Compound, Space group, Method, Result
Ni2TiSr, "P4/mmm, no. 123", r2SCAN meta-GGA, abs(CQ) for Ti 24.6 MHz; highest nuclear quadrupole resonance frequency of titanium 5.26 MHz; Vzz(Ni) -5.13 ×10²¹ V/m²; EFG asymmetry (Ni) 0.00; abs(CQ) for Ni 20.1 MHz; highest nuclear quadrupole resonance frequency of nickel 10.0 MHz
Nd2(C3H2O6)3·6H2O, "R32, no. 155", r2SCAN+rVV10, C11 64.1 GPa; C12 39.9 GPa; C13 30.2 GPa; C33 42.7 GPa; C44 25.3 GPa; C14 -8.0 GPa